DFT results

[r2SCAN] La3Cu2Zn7 (C2/m), Au substituting for Cu, 1 in 6 (remark: doubtful: it includes the strain energy of another functional's geometry): substitution energy E_sub = -0.77 eV
[SevenNet-l3i5 (machine-learned potential)] rhombohedral InHfSe2 (R3m): atomic volume = 25.2 Å^3/atom
[r2SCAN] orthorhombic BiSnAu2 (100) surface (Pmmn), 6.6 Å film: surface energy σ = 0.63 J m⁻²
[r2SCAN] tetragonal Cu2RhTa (I-4m2), neutral Cu vacancy (site 2 of 2), 36-atom cell: mean outward NN displacement Δr around the defect = -0.019 Å, maximum host-atom displacement Δr_max = 0.086 Å
[v2-sregTM] ZrTiAg (I4mm), (100) surface, 9.3 Å film: work function Φ = 3.55 eV
[r2SCAN] Nb3Rh (Pm-3n), Cu substituting for Rh, 1 in 8: N(E) within ~0.4 eV of EF = 0.853 states/eV per atom
[HSE06] ZnCu2Au, (100)-oriented film, about 8 Å thick, with Hg for the outermost Au (remark: doubtful): work function Φ = 4.35 eV
[PBEsol+DMFT] cubic Al4Cu4AuAg3Mn4 (P-43m): largest local d moment surviving at long times in the paramagnet = 3.487 μ_B, largest instantaneous d-shell magnetic moment = 3.626 μ_B